First-principles data

With DFT (PBE), we obtain for the neutral point defect As(Tl) in thallium arsenic selenide in R3m (28-atom simulation cell, with respect to the elemental phases) (remark: doubtful) a formation energy of 1.81 eV. With SevenNet-0 (machine-learned potential), we obtain for the neutral point defect Liᵢ in 2H-carborundum in P6₃mc (in-plane strain: +1.5% biaxial, plane: (0001), cell size: 36 atoms, μ_C at the C-rich limit) a formation energy of 0.97 eV. Calculations on the neutral point defect V(Ru) (next to 4 Al and 4 Ru) in AlRu₃ in Fm3̄m (Al-rich case, periodic cell with 32 atoms) with DFT-LDA yield a formation energy of 0.30 eV. With DFT (PBE), we obtain for the neutral point defect V(La) in lanthanum nickel borocarbide in I4/mmm (30-atom simulation cell, with respect to the elemental phases) (remark: doubtful: it includes the strain energy of another functional's geometry) a formation energy of 3.91 eV. With r2SCAN meta-GGA, we obtain for the neutral point defect Brᵢ in vacancy-ordered double perovskite rubidium hexabromotellurate(IV) (36-atom simulation cell, with respect to the elemental phases) (remark: doubtful) a formation energy of 2.23 eV. Calculations on a neutral F interstitial in HfSnSe4 in P-3m1 (24-atom cell, from the pure elements) with PET-MAD-S 1.6+D3(BJ) (machine-learned potential) yield a formation energy of -1.99 eV. Calculations on the neutral point defect In(Cu) (site 1 of 2) in Cu₂GaInS₄ in I4̄ (32-atom simulation cell, with respect to the elemental phases) with MACE-MPA-0 (machine-learned potential) yield a formation energy of 1.26 eV. Calculations on the neutral point defect V(Ga) (site 2 of 4) in Al₂Ga₄P₅Sb in P1 (24-atom simulation cell, with respect to the elemental phases) with DFT (PBEsol) yield a formation energy of 3.64 eV. Calculations on the neutral point defect V(S) (site 1 of 3) in Pb₃S₂Se in P1̄ (36-atom simulation cell, with respect to the elemental phases) with DFT (PBEsol) yield a formation energy of 2.27 eV. With PET-OMAD-S (machine-learned potential), we obtain for the neutral point defect V(In) in InIrLi₂ in F4̄3m (32-atom simulation cell, with respect to the elemental phases) a formation energy of 2.51 eV. Calculations on the neutral point defect V(B) in B₂Ru₂Th in Fddd (30-atom simulation cell, with respect to the elemental phases) with r2SCAN meta-GGA yield a formation energy of 2.52 eV. With DFT (PBE), we obtain for the neutral point defect V(Mg) (site 2 of 2) in GeMg₂N₄Si in P2₁ (32-atom simulation cell, with respect to the elemental phases) (remark: doubtful: it includes the strain energy of another functional's geometry) a formation energy of 6.23 eV. Calculations on the neutral point defect Caᵢ in calcium monosulfide in R3̄m (in-plane strain: +1.2% biaxial, plane: (111), cell size: 32 atoms, μ_Ca at the Ca-rich limit) with DFT (PBE) yield a formation energy of 4.17 eV. With DFT-LDA, we obtain for the neutral point defect Scᵢ in Ga₂InO₆Sc in R3 (40-atom simulation cell, with respect to the elemental phases) (remark: doubtful: it includes the strain energy of another functional's geometry) a formation energy of 0.64 eV. With PET-OMAD-S (machine-learned potential), we obtain for the neutral point defect V(Ti) (next to 3 N) in Al₂CNTi₄ in P3̄m1 (32-atom simulation cell, with respect to the elemental phases) a formation energy of 3.57 eV. With DFT (PBE), we obtain for the neutral point defect V(Sn) in ordered Si₀.₅Ge₀.₂₅Sn₀.₂₅ in P3m1 (36-atom simulation cell, with respect to the elemental phases) (remark: doubtful) a formation energy of 1.34 eV. Calculations on the neutral point defect Cᵢ in elemental ruthenium in Fm3̄m (27-atom simulation cell, with respect to the elemental phases) with PET-OMat-S (machine-learned potential) yield a formation energy of 0.45 eV. Calculations on the neutral point defect V(Se) (site 3 of 4) in SSe₄TeZn₆ in P3m1 (36-atom simulation cell, with respect to the elemental phases) with SevenNet-l3i5+D3(BJ) (machine-learned potential) yield a formation energy of 3.82 eV. With SevenNet-l3i5 (machine-learned potential), we obtain for the neutral point defect Si(Pt) in orthorhombic platinum monosilicide (Pt-rich case, periodic cell with 32 atoms) a formation energy of 3.39 eV. With DFT (PBEsol), we obtain for the neutral point defect Mn(Na) in MnNaP in P4/nmm (24-atom simulation cell, with respect to the elemental phases) a formation energy of 0.58 eV. Calculations on the neutral point defect V(Al) in Al₂GaIn₃Sb₆ in P4̄m2 (24-atom simulation cell, with respect to the elemental phases) with DFT (PBEsol) yield a formation energy of 2.17 eV. Calculations on a neutral Te vacancy (site 2 of 4) in WMo3Te8 in Imm2 (24-atom cell, from the pure elements) with rVV10 yield a formation energy of 2.72 eV. Calculations on a neutral Si vacancy in TiSi in Cmmm (32-atom cell, Ti-rich) with DFT (PBEsol) yield a formation energy of 1.03 eV. Calculations on the neutral point defect Sb(Ga) (site 4 of 4) in AlGa₄InSb₆ in P3m1 (36-atom simulation cell, with respect to the elemental phases) with MACE-MPA-0 (machine-learned potential) yield a formation energy of 1.01 eV. Calculations on the neutral point defect Ti(Ta) (site 1 of 2) in C₅NbTa₂Ti₂ in Cm (30-atom simulation cell, with respect to the elemental phases) with DFT (PBE) yield a formation energy of -0.49 eV. With DFT (PBEsol), we obtain for the neutral point defect V(Ti) in B₄C₄CaTi in P4/m (40-atom simulation cell, with respect to the elemental phases) a formation energy of 3.63 eV. Calculations on the neutral point defect Hᵢ in face-centered cubic platinum (27-atom simulation cell, with respect to the elemental phases) with DFT (PBE) yield a formation energy of 0.63 eV. With DFT-LDA, we obtain for the neutral point defect Ni(Mo) (next to 8 Al and 2 Cu) in Al₈CuMo₂Ni in P4/mmm (24-atom simulation cell, with respect to the elemental phases) (remark: doubtful: it includes the strain energy of another functional's geometry) a formation energy of 1.04 eV. Calculations on the neutral point defect V(Ge) (site 2 of 2) in ordered Ge₀.₇₅Si₀.₂₅O₂ in P2/m (48-atom simulation cell, with respect to the elemental phases) with DFT (PBE) yield a formation energy of 10.93 eV. With PET-MAD-S 1.6 (machine-learned potential), we obtain for the neutral point defect Cᵢ in CsCl-type MgTl (Tl-rich case, periodic cell with 32 atoms) a formation energy of 2.24 eV. Calculations on the neutral point defect Pt(Zr) (site 1 of 3) in PtS₄Te₄Zr₃ in Pm (24-atom simulation cell, with respect to the elemental phases) with PET-OMat-S (machine-learned potential) (remark: doubtful: it includes the strain energy of another functional's geometry) yield a formation energy of 3.12 eV. With DFT (PBEsol), we obtain for the neutral point defect V(Ta) in N₃NbTa₂ in R32 (24-atom simulation cell, with respect to the elemental phases) (remark: doubtful: it includes the strain energy of another functional's geometry) a formation energy of 3.95 eV.